HSE06 on r²SCAN+rVV10 geometries run on ilmenite phase of BaSnO₃, stress-free (remark: not checked against measurements; the ilmenite-type cell's phonons weren't tested) finished: relative energy (perovskite = 0) = 448.6 meV per formula unit
LDA run on ilmenite phase of BaZrO₃, stress-free (remark: not checked against measurements; the ilmenite-type cell's phonons weren't tested) finished: relative energy (perovskite = 0) = 618.9 meV per formula unit
PBEsol run on 4H hexagonal KNbO3, stress-free (remark: not checked against measurements; the 4H hexagonal cell's phonons weren't tested) finished: relative energy (perovskite = 0) = 425.3 meV per formula unit
LDA run on hexagonal BaCeO₃ with 4H stacking, stress-free (remark: not checked against measurements; the 4H hexagonal cell's phonons weren't tested) finished: relative energy (perovskite = 0) = 648.7 meV per formula unit
LDA run on ilmenite phase of PrAlO₃, stress-free (remark: not checked against measurements; the ilmenite-type cell's phonons weren't tested) finished: relative energy (perovskite = 0) = 1573.2 meV per formula unit
PBEsol run on ilmenite phase of SrGeO₃, stress-free (remark: not checked against measurements; the ilmenite-type cell's phonons weren't tested) finished: relative energy (perovskite = 0) = 307.5 meV per formula unit
r²SCAN+rVV10 run on CaHfO₃ crystallized as a defect pyrochlore, stress-free (remark: not checked against measurements; the defect-pyrochlore cell is probably only metastable; the defect-pyrochlore cell is partly reconstructed; the defect-pyrochlore cell's phonons weren't tested) finished: relative energy (perovskite = 0) = 1177.6 meV per formula unit
LDA run on 4H hexagonal YAlO3, stress-free (remark: not checked against measurements; the 4H hexagonal cell's phonons weren't tested) finished: relative energy (perovskite = 0) = 605.8 meV per formula unit
HSE06 on r²SCAN+rVV10 geometries run on ilmenite phase of CaGeO₃, stress-free (remark: not checked against measurements; the ilmenite-type cell's phonons weren't tested) finished: relative energy (perovskite = 0) = -2.5 meV per formula unit
LDA run on ilmenite phase of CaZrO₃, stress-free (remark: not checked against measurements; the ilmenite-type cell's phonons weren't tested) finished: relative energy (perovskite = 0) = 100.9 meV per formula unit
LDA run on hexagonal NdGaO₃ with 4H stacking, stress-free (remark: not checked against measurements; the 4H hexagonal cell's phonons weren't tested) finished: relative energy (perovskite = 0) = 559.0 meV per formula unit